DFT results

According to r2SCAN+rVV10, the reaction SiH3CH3(g) → SiH2CH3* + H* (dissociative adsorption) at two neighbouring rebonded atoms at a step's foot (bare Si and bare Si) on otherwise H-covered Si(001)-2×1 with rebonded SB steps (4.73 nm² cell) (remark: the saddle may be that of another motion) has a TS distance between the two Si atoms that become bonded of 3.38 angstrom, a TS distance between the H and Si atoms that become bonded of 1.76 angstrom, a TS bond length of the Si–H bond that is cleaved of 1.61 angstrom and a lower bound on the imaginary frequency of the transition state of 51 cm^-1. At the r2SCAN+rVV10 level, the reaction SiH2Cl2(g) → SiH2Cl* + Cl* (dissociative adsorption) at the two atoms of one dimer (bare Si and bare Si) on hydrogen-covered Si(001)-(2×1) surface, apart from the reaction site, with one carbon atom in the nearest equivalent top-layer site that has no bond to the reaction site (A = 2.36 nm² per surface cell) shows a TS distance between the two Si atoms that become bonded of 3.03 angstrom, a TS distance between the Cl and Si atoms that become bonded of 2.41 angstrom, a TS bond length of the Si–Cl bond that is cleaved of 2.17 angstrom and a lower bound on the imaginary frequency of the transition state of 59 cm^-1. According to r2SCAN+rVV10, the reaction Si2H6(g) → Si2H5* + H* (dissociative adsorption) at the two atoms of one dimer (bare Si and bare Si) on clean Si(001)-2×1, with one As atom in the nearest like top site that isn't bonded to the site (2.36 nm² cell) has a TS distance between the two Si atoms that become bonded of 2.96 angstrom, a TS distance between the H and Si atoms that become bonded of 1.62 angstrom, a TS bond length of the Si–H bond that is cleaved of 1.69 angstrom and a lower bound on the imaginary frequency of the transition state of 145 cm^-1. At the r2SCAN+rVV10 level, the reaction Si3H8(g) + H* → SiH3* + Si2H6(g) (exchange with a surface group; the molecule's Si atom gives one of its own H atoms to the leaving group, and takes the surface's) at a surface Si atom on H-passivated Si0.5Ge0.5(001)-(2×1) strained to the Si lattice constant (−2.0%) (A = 2.36 nm² per surface cell) (remark: one random arrangement of the alloy) shows a TS distance between the two Si atoms that become bonded of 3.36 angstrom, a distance between Si and H at the transition state, the shorter of two bonds the reaction forms of 1.69 angstrom, a distance between Si and H at the transition state, the longer of two bonds the reaction forms of 2.52 angstrom, a TS bond length of the Si–Si bond that is cleaved of 2.68 angstrom, a transition-state interatomic distance of the Si–H bond broken in the reaction, smaller of two values of 1.50 angstrom and a transition-state interatomic distance of the Si–H bond broken in the reaction, larger of two values of 1.61 angstrom. According to r2SCAN+rVV10, the reaction SiHCl3(g) → SiHCl2* + Cl* (dissociative adsorption) at the two atoms of one dimer (bare Si and bare Si) on otherwise H-covered Si(001)-2×1, with one P atom just under the site (2.36 nm² cell) has a TS distance between the two Si atoms that become bonded of 2.44 angstrom, a TS distance between the Cl and Si atoms that become bonded of 3.69 angstrom, a TS bond length of the Si–Cl bond that is cleaved of 2.18 angstrom and a lower bound on the imaginary frequency of the transition state of 42 cm^-1. At the r2SCAN+rVV10 level, the reaction SiHCl3(g) → SiHCl2* + Cl* (dissociative adsorption) at the two atoms of one dimer (bare Si and bare Si) on otherwise H-covered Si0.75Ge0.25(001)-2×1 (2.41 nm² cell) (remark: one random arrangement of the alloy) shows a TS distance between the two Si atoms that become bonded of 3.09 angstrom, a TS distance between the Cl and Si atoms that become bonded of 2.42 angstrom, a TS bond length of the Si–Cl bond that is cleaved of 2.16 angstrom and a lower bound on the imaginary frequency of the transition state of 101 cm^-1.